clean TiN(100), reaction [C3H7O]* + MoO2Cl2 → Cl* + [C3H7O]MoO2Cl at a full inhibitor layer of isopropanol (bound by iPrOH → C3H7O* + ½ H2; 5.0 per nm²), less one molecule per cell,, supercell area 1.78 nm², p_gas = 10 Pa by transition-state theory on r²SCAN+rVV10 (remark: not checked against measurements; in the adsorbed product the ligand only bridges to the surface; with estimated vibrations) => log10 of the net rate per site in s⁻¹, ignoring competing reactions (250 °C) 2.1, log10 of the net rate per site in s⁻¹, ignoring competing reactions (400 °C) 4.1, log10 of the net rate per site in s⁻¹, ignoring competing reactions (550 °C) 4.1
bare W(110) slab, reaction [C2H5S]* + Hf(NMe2)4 → NMe2* + [C2H5S]Hf(NMe2)3 (Hf(NMe2)4 = tetrakis(dimethylamido)hafnium) at a full inhibitor layer of diethyl disulfide (bound by Et2S2 → 2 C2H5S*; 2.7 per nm²), less one molecule per cell,, supercell area 1.48 nm², p_gas = 10 Pa by transition-state theory on r²SCAN+rVV10 (remark: not checked against measurements; an unconfirmed saddle; with estimated vibrations) => log10 of the net rate per site in s⁻¹, ignoring competing reactions (150 °C) -9.6, log10 of the net rate per site in s⁻¹, ignoring competing reactions (250 °C) -7.2, log10 of the net rate per site in s⁻¹, ignoring competing reactions (350 °C) -5.6
bare Cu(111), reaction HfCp(OMe)3 → C8H13HfO3* + H* (by C-H scission; HfCp(OMe)3 = (cyclopentadienyl)trimethoxohafnium), 0.88 nm² cell, gas at 10 Pa by transition-state theory on optB88-vdW//r²SCAN+rVV10 (remark: r2SCAN+rVV10 missed its lab check on sticking probabilities; assumes that the H is carried off; crowded by its periodic images) => log10 of the net rate per site in s⁻¹, ignoring competing reactions (150 °C) -5.7, log10 of the net rate per site in s⁻¹, ignoring competing reactions (250 °C) -5.3, log10 of the net rate per site in s⁻¹, ignoring competing reactions (350 °C) -5.0, log10 of the net rate per site in s⁻¹, ignoring competing reactions (450 °C) -4.7
NH₂-functionalized α-cristobalite SiO₂(101) (4.9 groups nm⁻²), reaction Mo(CO)6 → Mo(CO)5* + CO, supercell area 1.63 nm², p_gas = 10 Pa by transition-state theory on ωB97M-V//r²SCAN+rVV10 (remark: r2SCAN+rVV10 missed its lab check on sticking probabilities; the slab has a lower form; the surface is metastable, as it has a lower form) => log10 of the net rate per site in s⁻¹, ignoring competing reactions (150 °C) -8.1, log10 of the net rate per site in s⁻¹, ignoring competing reactions (250 °C) -6.6, log10 of the net rate per site in s⁻¹, ignoring competing reactions (350 °C) -5.5, log10 of the net rate per site in s⁻¹, ignoring competing reactions (450 °C) -4.7
bare W-terminated (0001) surface of WC, reaction Mo(CO)6 → MoC4O4* + CO* + CO*, supercell area 0.88 nm², p_gas = 10 Pa by transition-state theory on r²SCAN+rVV10 (remark: this method missed its lab check on sticking probabilities; a higher saddle may lie on the way; an upper limit; no saddle was found; other bonds change too) => log10 of the net rate per site in s⁻¹, ignoring competing reactions (150 °C) 4.2, log10 of the net rate per site in s⁻¹, ignoring competing reactions (250 °C) 4.2, log10 of the net rate per site in s⁻¹, ignoring competing reactions (350 °C) 4.1, log10 of the net rate per site in s⁻¹, ignoring competing reactions (450 °C) 4.1
amorphous Si₂N₂O slab bearing NH₂ (1.7 nm⁻²), OH (3.4 nm⁻²) and NH (3.4 nm⁻²), reaction O-H* + RuCp2 → O-Ru(C5H5)* + CpH (RuCp2 = bis(cyclopentadienyl)ruthenium), supercell area 1.18 nm², p_gas = 10 Pa by transition-state theory on rev-vdW-DF2//r²SCAN+rVV10 (remark: this method missed its lab check on sticking probabilities; its edge-sharing tetrahedra may be unusually reactive; one patch of a glass that a learned potential made; the product can fall back, so it assumes a further step that takes 1 s; the slab has a lower form) => log10 of the net rate per site in s⁻¹, ignoring competing reactions (150 °C) -20.9, log10 of the net rate per site in s⁻¹, ignoring competing reactions (250 °C) -16.0, log10 of the net rate per site in s⁻¹, ignoring competing reactions (350 °C) -12.6, log10 of the net rate per site in s⁻¹, ignoring competing reactions (450 °C) -10.4
hydroxylated (-111) surface of monoclinic HfO₂ with terminal and bridging OH coverages of 2.3 and 2.3 nm⁻², respectively, reaction O-H* + Ru(EtCp)2 → O-Ru(EtCp)* + EtCpH (Ru(EtCp)2 = bis(ethylcyclopentadienyl)ruthenium) at a full inhibitor layer of (dimethylamino)trimethylsilane (bound by SiMe3(NMe2) + H* → SiC3H9* + C2H7N; 3.1 per nm²), supercell area 1.31 nm², p_gas = 10 Pa by transition-state theory on ωB97M-V//r²SCAN+rVV10 (remark: not checked against measurements; crowded by its periodic images; from a constrained structure, not a true saddle; the final products' energy is unknown; with estimated vibrations) => log10 of the net rate per site in s⁻¹, ignoring competing reactions (150 °C) -69.7, log10 of the net rate per site in s⁻¹, ignoring competing reactions (250 °C) -56.6, log10 of the net rate per site in s⁻¹, ignoring competing reactions (350 °C) -47.7
amorphous Si₃N₄ functionalized with fluorine at 4.3 atoms/nm² and NH at 4.3 groups/nm², reaction N-H* + Mo(PhEt)2 → N-Mo(PhEt)(PhEt·H)* (Mo(PhEt)2 = bis(ethylbenzene)molybdenum), supercell area 1.16 nm², p_gas = 10 Pa by transition-state theory on r²SCAN+rVV10 (remark: this method missed its lab check on sticking probabilities; a lower path may exist; a structure isn't fully relaxed; crowded by its periodic images; its edge-sharing tetrahedra may be unusually reactive; one patch of a glass that a learned potential made; the product can fall back, so it assumes a further step that takes 1 s; the slab has a lower form; with estimated vibrations) => log10 of the net rate per site in s⁻¹, ignoring competing reactions (150 °C) -19.0, log10 of the net rate per site in s⁻¹, ignoring competing reactions (250 °C) -18.5, log10 of the net rate per site in s⁻¹, ignoring competing reactions (350 °C) -18.0, log10 of the net rate per site in s⁻¹, ignoring competing reactions (450 °C) -17.7